DFT results

isolated slab with 2 metal-atom layers built from bulk P42/nmc ZrO2 in the (110) orientation, indexing cell 3.6 Å × 3.6 Å × 5.2 Å, H2O uptake of 2 per 26 Å² per side by r²SCAN+rVV10 (remark: this method missed its lab check; the bare film was held to its symmetry) -> mean H2O uptake energy per molecule, relative to the adsorbate-free film (negative if downhill) -2.597 eV
isolated slab with 8 metal-atom layers built from bulk P42/nmc HfO2 in the (100) orientation, indexing cell 3.6 Å × 3.6 Å × 5.2 Å, HF uptake of 3 per 37 Å² per side by PBEsol on r²SCAN+rVV10 geometries (remark: not checked against measurements; it may have no barrier to the lower form; rough, as the bare film leaves this phase; only metastable) -> mean HF uptake energy per molecule, relative to the adsorbate-free film (negative if downhill) -1.528 eV